Formula; Symmetry; Functional; Energy to give off solid K2O [eV per formula unit]
K₃NbO₄; No. 121; DFT-r2SCAN; 1.40